Calculated properties

reaction Mo(N(CH3)2)4* + O* → Mo(CH3NCH2)(N(CH3)2)3* + OH* on Mo(110) precovered with 4.6 O per nm², in-plane cell area 1.75 nm²
functional: r2SCAN+rVV10//rev-vdW-DF2
remark: the same calculation in rev-vdW-DF2 missed its lab check on clean surfaces' barriers
barrier height from the separately adsorbed reactants: 1.35 eV

reaction Ir(Cp)* + H* → Ir* + CpH* on Ir(211)
functional: RPBE//rev-vdW-DF2
remark: the saddle is mainly another motion than the bond's breaking
barrier height from the separately adsorbed reactants: 1.61 eV

surface reaction TiBr4* + AlCl2* → AlBrCl2* + TiBr3* on the Al-terminated γ-TiAl(110) surface
functional: RPBE//rev-vdW-DF2
barrier height from the separately adsorbed reactants: 0.51 eV

reaction Ni(Me-amd)* + O* → Ni* + CH3NC(CH3)(O)NCH3* on Ni(111), Me-amd: N,N'-dimethylacetamidinate
functional: RPBE//rev-vdW-DF2
barrier height from the separately adsorbed reactants: 2.30 eV

the reaction NH3* + F* → NH2* + HF* on Al/Co-terminated CoAl(110)
functional: RPBE//rev-vdW-DF2
remark: a lower minimum lies just before the saddle
barrier height from the separately adsorbed reactants: 1.10 eV

adsorbed RuH2(PF3)4 + adsorbed H → adsorbed RuH(PF3)4 + adsorbed H2 on Al-terminated RuAl(100)
functional: r2SCAN+rVV10//rev-vdW-DF2
remark: the same calculation in rev-vdW-DF2 missed its lab check
barrier height from the separately adsorbed reactants: 0.05 eV

the reaction CH3CH* + O* → CH3C* + OH* on Co(0001)
functional: r2SCAN+rVV10//rev-vdW-DF2
remark: the same calculation in rev-vdW-DF2 missed its lab check; its magnetic state may differ from rev-vdW-DF2's
barrier height from the separately adsorbed reactants: 1.10 eV

reaction Ru(CH2CHCHCH2)(PhEt)* + O* → Ru(cyclo[C(CH2CH2)CHCHCHCHCH])(CH2CHCHCH2)* + OH* on Ru(10-15), PhEt: ethylbenzene
functional: r2SCAN+rVV10//rev-vdW-DF2
remark: the same calculation in rev-vdW-DF2 missed its lab check; only an estimate, as no saddle converged; further bonds break past the saddle
barrier height from the separately adsorbed reactants: 1.83 eV

reaction Rh(C2H4)2(Cp)* + O* → Rh(C2H4)2* + cyclo[CH(O)CHCHCHCH]* on Rh(111)
functional: RPBE//rev-vdW-DF2
remark: the barrier may be too low, as DFT didn't follow the whole path; a lower minimum lies just before the saddle; only an estimate, as no saddle converged
barrier height from the separately adsorbed reactants: 1.56 eV

reaction Ti(N(CH3)2)2Cl2* + SiCl3* → Ti(N(CH3)2)2Cl* + SiCl4* on Si-terminated C54-TiSi2(111)
functional: RPBE//rev-vdW-DF2
remark: further bonds break past the saddle
barrier height from the separately adsorbed reactants: 1.72 eV

elementary step Ti(NH)I4* + H* → Ti(NH)I3* + HI* on N/Ti-terminated TiN(100)
functional: rev-vdW-DF2
remark: this method missed its lab check; the barrier may be too low, as DFT didn't follow the whole path
barrier height from the separately adsorbed reactants: 1.18 eV

CH3C(CH)CH2* + O* → CH3C(CH)CH* + OH* on W(110)
functional: rev-vdW-DF2
remark: this method missed its lab check
barrier height from the separately adsorbed reactants: 1.28 eV

elementary step TaBr5* + AlH2* → TaBr4* + AlH2Br* on Al-terminated Al3Ta(110)
functional: RPBE//rev-vdW-DF2
remark: only an estimate, as no saddle converged
barrier height from the separately adsorbed reactants: 0.07 eV

step in which adsorbed AlH(CH3)2 and adsorbed NiCl2 react to give adsorbed AlH(CH3)2Cl and adsorbed NiCl on Al/Ni-terminated NiAl(110)
functional: rev-vdW-DF2
remark: this method missed its lab check; only an estimate, as no saddle converged; further bonds break past the saddle
barrier height from the separately adsorbed reactants: 1.04 eV

the reaction NH* + O* → OH* + N* on Al/Rh-terminated RhAl(110)
functional: RPBE//rev-vdW-DF2
barrier height from the separately adsorbed reactants: 2.07 eV

elementary reaction TaNI3* + H* → TaNI2* + HI* on ε-TaN(10-11) with N termination
functional: rev-vdW-DF2
remark: this method missed its lab check; the barrier may be too low, as DFT didn't follow the whole path; the saddle is mainly another motion than the bond's breaking
barrier height from the separately adsorbed reactants: 2.62 eV